Simulation summary

r2SCAN gives La2TaNbO8 in Cm (superlattice with a 2 + 2 repeat) a volume per atom of 13.7 Å^3/atom.